Simulation summary

We ran GGA-PBEsol on CuNbO₃ (space group C2/m) (+2.4% biaxial strain in the (001) plane, other dimensions held) (remark: doubtful) and found that its static dielectric constant κ is 18.4. When Sr4SSe3 (space group Pmmm) is calculated with GGA-PBEsol, the static dielectric constant κ is 11.7. We ran r²SCAN on BaScF5 (space group P4/mmm) (remark: doubtful: two programs disagree under PBEsol) and found that its static dielectric constant κ is 20.3. When ordered Sc₀.₅Al₀.₅N (space group R3m) is calculated with r²SCAN, the static dielectric constant κ is 10.7. We ran GGA-PBEsol on cubic strontium dichloride and found that its static dielectric constant κ is 7.8. Measurements on it find a static permittivity of 9.2 (at 3.75 MHz). We ran GGA-PBEsol on K2TaNbO6 (space group Imm2) (+1% biaxial strain in the (010) plane) and found that its static dielectric constant κ is 67.9. Measurements on KTa0.50Nb0.50O3 (alloy) find a static permittivity of 290 (at 12.5 GHz, 350 nm film on R-plane sapphire, resonant cavity). We ran GGA-PBEsol on Ag₂B₂TeS₂Se (space group C2) and found that its static dielectric constant κ is 13.0. When CuBC4N4 (space group P-43m) is calculated with r²SCAN+D3(BJ), the static dielectric constant κ is 3.3. We ran r²SCAN on In₂SSe₂ (space group Cc) and found that its static dielectric constant κ is 12.9. We ran r²SCAN+D3(BJ) on Ca₆HfO₈ (space group Fm-3m) and found that its static dielectric constant κ is 12.1. We ran GGA-PBEsol on BaAl2Se2Te2 (space group Cccm) (+2% uniaxial strain along [100], other dimensions held) and found that its static dielectric constant κ is 10.4. When Mg4Cd2Te3S3 (space group P1) is calculated with GGA-PBEsol, the static dielectric constant κ is 8.7. When KNaSbH (space group P3m1) is calculated with GGA-PBEsol, the static dielectric constant κ is 13.0. When LiTiPtAl (space group F-43m) is calculated with GGA-PBEsol, the static dielectric constant κ is 29.4. When Fr₃LuF₆ (space group I4/m) is calculated with r²SCAN, the static dielectric constant κ is 10.4. We ran GGA-PBEsol on ordered KTe₀.₅S₁.₅ (space group Cc) and found that its static dielectric constant κ is 8.1. When FrAlS₂ (space group C2/c) (on the lattice of FrGaS2) is calculated with r²SCAN, the static dielectric constant κ is 7.2. When Zr₃Pd₄BiAs₃ (space group I222) is calculated with GGA-PBEsol (remark: doubtful), the static dielectric constant κ is 22.8. We ran GAM on NaCl-type barium monoselenide and found that its static dielectric constant κ is 14.8. Measurements on it find a static permittivity of 10.7. We ran GGA-PBEsol on Zn₂Sc₃InO₈ (space group R-3m) (on the lattice of Zn2Al3InO8) and found that its static dielectric constant κ is 12.0. When magnesium tin nitride (MgSnN₂) (space group Cm) (on the lattice of MgGeN2) is calculated with GGA-PBEsol (remark: doubtful), the static dielectric constant κ is 9.4. We ran GGA-PBEsol on CaAgCl₃ (space group P-31m) and found that its static dielectric constant κ is 6.7. We ran r²SCAN on CsRb₂NbSe₃Te (space group Cm) and found that its static dielectric constant κ is 7.5. We ran GGA-PBEsol on KTlLi₃I₅ (space group Cm) and found that its static dielectric constant κ is 11.3. When Li₂AgPSe₃S (space group Cm) is calculated with r²SCAN, the static dielectric constant κ is 8.3. We ran GGA-PBEsol on LiHfPtAl (space group F-43m) and found that its static dielectric constant κ is 24.4. When NaZnAsO4 (space group I-4) is calculated with GGA-PBEsol, the static dielectric constant κ is 6.2. When Sc2GeO5 (space group Cmc21) is calculated with GGA-PBEsol, the static dielectric constant κ is 15.2. We ran GGA-PBEsol on Mg₂CdZnTe₂Se₂ (space group Pmm2) (remark: doubtful) and found that its static dielectric constant κ is 9.5. When KBiO2 (space group C2/c) (+3% biaxial strain in the (010) plane, other dimensions held) is calculated with r²SCAN, the static dielectric constant κ is 16.5. When Mg2CdZnTe4 (space group P-4m2) (+1% biaxial strain in the (110) plane) is calculated with LDA+U, the static dielectric constant κ is 9.6. We ran GGA-PBEsol on MgLu2TiO6 (space group R-3) and found that its static dielectric constant κ is 27.9.